{"compound": "RbCuTiN₂", "space_group": "P4̄m2, #115", "system": "+1.5% uniaxial strain along [100]", "method": "PBEsol", "calculated band gap [eV]": 0.7}
{"compound": "KNaI₂", "space_group": "R3̄m, #166", "system": "-1.5% biaxial strain in the (0001) plane", "method": "r2SCAN0", "calculated band gap [eV]": 5.9}
{"compound": "WZ AlAs", "method": "r2SCAN+D3(BJ)", "calculated band gap [eV]": 2.1, "measured": "AlAs (zincblende, F-43m): band gap = 2.15 eV (300 K, indirect)"}
{"compound": "SiO₂", "space_group": "I4/mmm, #139", "system": "+1% biaxial strain in the (001) plane", "method": "PBEsol", "calculated band gap [eV]": 5.5, "measured": "unstrained SiO2 (phase not stated): band gap = 9.0 eV (300 K)"}
{"compound": "Ru₅Ir", "space_group": "P6̄m2, #187", "system": "+0.8% uniaxial strain along [1-100]", "method": "LDA", "calculated band gap [eV]": 0.0}
{"compound": "LuAlZr₂O₇", "space_group": "Imma, #74", "method": "PBE", "calculated band gap [eV]": 1.1}
{"compound": "GaAlN₂", "space_group": "P3m1, #156", "method": "GW (G0W0@PBE)", "calculated band gap [eV]": 4.1}
{"compound": "LaFe₃Sn₂", "space_group": "P6/mmm, #191", "system": "on the lattice of LaRu3Sn2", "method": "PBE", "calculated band gap [eV]": 0.0}